Computed values

| crystal | space group | functional | G_Hill [GPa] | Young's modulus (Voigt–Reuss–Hill average) [GPa] | C11 [GPa] | C12 [GPa] | C13 [GPa] | C33 [GPa] |
|---|---|---|---|---|---|---|---|---|
| Ta₂Si | I4/mcm | PET-OMAD-S (machine-learned potential) | 91.18 | 236.2 | 293.6 | 155.2 | 142.5 | 263.9 |